## (010)-oriented NiSi (Pnma axes, b shortest) with 7.1 iodine atoms per square nanometer adsorbed on its previously bare surface, removal of one surface atom as SiI4(g), 1.13 nm² slab cell
rev-vdW-DF2//r2SCAN+rVV10 results
remark: not checked against measurements; a rebuilt layer, which a real surface needn't reach; an upper bound; the starting surface has a lower form
removal energy of the most easily removed site found, with surface species providing any ligands: 4.11 eV

## F/O/Ru(0001) coadsorption system (15.9 F/nm² added to 1/4 ML of hcp-site O in a 2×2 pattern), removal of one surface atom as RuO2F2(g), 1.01 nm² slab cell
RPBE//r2SCAN+rVV10 results
remark: not checked against measurements; a rebuilt layer, which a real surface needn't reach; an upper bound
removal energy of the most easily removed site found, with surface species providing any ligands: 1.43 eV

## Si(110), with one H on each top Si atom, after adsorbing 4.8 HF per nm², removal of one surface atom as SiF2(g), 1.25 nm² cell
r2SCAN+rVV10 results
remark: not checked against measurements; a rebuilt layer, which a real surface needn't reach; an upper bound
removal energy of the most easily removed site found, with surface species providing any ligands: 2.21 eV

## OH-terminated α-cristobalite SiO2(101) (4.9 single Si-OH per nm²) after uptake of 3.7 HF per nm², removal of one surface atom as H2O(g), 1.63 nm² slab cell
r2SCAN+rVV10 results
remark: not checked against measurements; an upper bound
removal energy of the most easily removed site found, with surface species providing any ligands: 0.80 eV

## fluorinated rutile SnO2(110) surface (4.7 terminal and 4.7 bridging F per nm²) after adsorption of 1.6 HF per nm², removal of one surface atom as H2O(g), 1.29 nm² slab cell
HSE06//r2SCAN+rVV10 results
remark: not checked against measurements; an upper bound; sensitive to the slab's thickness
removal energy of the most easily removed site found, with surface species providing any ligands: 4.08 eV

## rearranged form of amorphous Si3N4 with NH2 and NH, after adsorbing 5.2 HF per nm², removal of one surface atom as NH3(g), 1.16 nm² cell
HSE06//r2SCAN+rVV10 results
remark: not checked against measurements; a rebuilt layer, which a real surface needn't reach; an upper bound; one patch of a glass that a learned potential made
removal energy of the most easily removed site found, with surface species providing any ligands: 0.28 eV

## initially bare Cu(111), after adsorbing 13.7 Cl per nm², removal of one surface atom as CuCl2(g), 0.66 nm² cell
RPBE//r2SCAN+rVV10 results
remark: not checked against measurements; a rebuilt layer, which a real surface needn't reach; an upper bound
removal energy of the most easily removed site found, with surface species providing any ligands: 0.99 eV

## InGaZnO4 (amorphous, initially bare) after 2-for-1 substitution of Br for O at 6.0 O sites per square nanometer, removal of one surface atom as GaBr3(g), 1.16 nm² slab cell
HSE06//r2SCAN+rVV10 results
remark: not checked against measurements; a rebuilt layer, which a real surface needn't reach; an upper bound; one patch of a glass that a learned potential made
removal energy of the most easily removed site found, with surface species providing any ligands: 2.11 eV

## initially bare Si0.5Ge0.5(100), with buckled dimers (p(2×2)), after adsorbing 13.1 F per nm², removal of one surface atom as SiF3(g), 1.23 nm² slab cell
r2SCAN+rVV10 results
remark: not checked against measurements; a rebuilt layer, which a real surface needn't reach; an upper bound; one random arrangement of the alloy
removal energy of the most easily removed site found, with surface species providing any ligands: 2.87 eV

## AlN(10-10), with one F on each top Al and one H on each top N, after replacing 3.2 N per nm² by 3 F each, removal of one surface atom as AlF3(g), 0.93 nm² slab cell
HSE06//r2SCAN+rVV10 results
remark: not checked against measurements; a rebuilt layer, which a real surface needn't reach; an upper bound
removal energy of the most easily removed site found, with surface species providing any ligands: 1.60 eV

## initially unpassivated NiAl(110) with chlorine adsorbed to an areal density of 8.7 atoms/nm², removal of one surface atom as AlCl3(g), 0.92 nm² slab cell
rev-vdW-DF2//r2SCAN+rVV10 results
remark: not checked against measurements; an upper bound
removal energy of the most easily removed site found, with surface species providing any ligands: 2.66 eV

## hydroxylated MgO(111), with 13.1 bridging OH per nm², after replacing 6.6 OH per nm² by Cl, removal of one surface atom as MgCl2(g), 0.92 nm² cell
rev-vdW-DF2//r2SCAN+rVV10 results
remark: not checked against measurements; an upper bound
removal energy of the most easily removed site found, with surface species providing any ligands: 2.98 eV

## bare Al(110) following bromine adsorption, 1.1 × 10¹⁴ cm⁻² Br added, removal of one surface atom as AlBr(g), 0.90 nm² slab cell
r2SCAN+rVV10 results
remark: not checked against measurements; an upper bound
removal energy of the most easily removed site found, with surface species providing any ligands: 2.62 eV

## bare Pd(110) following chlorine adsorption, 7.0 × 10¹⁴ cm⁻² Cl added, removal of one surface atom as PdCl2(g), 0.86 nm² slab cell
r2SCAN+rVV10 results
remark: not checked against measurements; an upper bound; its electronic state is in doubt; r2SCAN+rVV10's magnetism here may be an artefact
removal energy of the most easily removed site found, with surface species providing any ligands: 4.71 eV

## initially unpassivated TiN(100) with oxygen adsorbed to an areal density of 11.2 atoms/nm², removal of one surface atom as TiO2(g), 0.71 nm² slab cell
rev-vdW-DF2//r2SCAN+rVV10 results
remark: not checked against measurements; a rebuilt layer, which a real surface needn't reach; an upper bound; the slab may be too thin
removal energy of the most easily removed site found, with surface species providing any ligands: 8.47 eV

## hydroxylated wurtzite ZnO(0001) carrying 5.6 μ-OH per nm², after 7.4 HCl per nm² were adsorbed, removal of one surface atom as H2O(g), 1.08 nm² slab cell
r2SCAN+rVV10 results
remark: not checked against measurements; a rebuilt layer, which a real surface needn't reach; an upper bound; the polar slab has an unscreened field
removal energy of the most easily removed site found, with surface species providing any ligands: 1.36 eV

## initially unpassivated InP(110) with fluorine adsorbed to an areal density of 10.9 atoms/nm², removal of one surface atom as InF3(g), 1.47 nm² slab cell
r2SCAN+rVV10 results
remark: not checked against measurements; a rebuilt layer, which a real surface needn't reach; an upper bound
removal energy of the most easily removed site found, with surface species providing any ligands: 4.62 eV

## initially bare monoclinic ZrO2(-111), after replacing 10.5 O per nm² by 2 F each, removal of one surface atom as ZrF4(g), 1.33 nm² cell
rev-vdW-DF2//r2SCAN+rVV10 results
remark: not checked against measurements; a rebuilt layer, which a real surface needn't reach; an upper bound
removal energy of the most easily removed site found, with surface species providing any ligands: 1.85 eV

## initially unpassivated RuAl(110) with oxygen adsorbed to an areal density of 1.0 atoms/nm², removal of one surface atom as AlO(g), 1.00 nm² slab cell
RPBE//r2SCAN+rVV10 results
remark: not checked against measurements; an upper bound; r2SCAN+rVV10's magnetism here may be an artefact
removal energy of the most easily removed site found, with surface species providing any ligands: 6.32 eV

## Mo(110), with half a layer of O in threefold hollows (2×1), after adsorbing 3.6 Cl per nm², removal of one surface atom as Mo(g), 1.12 nm² cell
r2SCAN+rVV10 results
remark: not checked against measurements; a rebuilt layer, which a real surface needn't reach; an upper bound
removal energy of the most easily removed site found, with surface species providing any ligands: 6.75 eV

## hydroxylated bixbyite In2O3(111), with 3.4 bridging OH per nm², after adsorbing 1.1 HCl per nm², removal of one surface atom as H2O(g), 1.78 nm² cell
RPBE//r2SCAN+rVV10 results
remark: not checked against measurements; a rebuilt layer, which a real surface needn't reach; an upper bound
removal energy of the most easily removed site found, with surface species providing any ligands: 0.59 eV

## bare Ir(100) following hydrogen adsorption, 13.6 × 10¹⁴ cm⁻² H added, removal of one surface atom as Ir(g), 1.18 nm² slab cell
rev-vdW-DF2//r2SCAN+rVV10 results
remark: not checked against measurements; an upper bound
removal energy of the most easily removed site found, with surface species providing any ligands: 8.81 eV

## structurally rearranged OH-functionalized amorphous Al2O3 that has adsorbed 3.6 HF molecules per square nanometer, removal of one surface atom as H2O(g), 1.11 nm² slab cell
RPBE//r2SCAN+rVV10 results
remark: not checked against measurements; a rebuilt layer, which a real surface needn't reach; an upper bound; one patch of a glass that a learned potential made
removal energy of the most easily removed site found, with surface species providing any ligands: 0.24 eV

## surface formed by adsorbing HBr on bare rutile TiO2(110) at an areal density of 3.5 nm⁻², removal of one surface atom as H2O(g), 1.15 nm² slab cell
RPBE//r2SCAN+rVV10 results
remark: not checked against measurements; an upper bound; sensitive to the slab's thickness
removal energy of the most easily removed site found, with surface species providing any ligands: 1.13 eV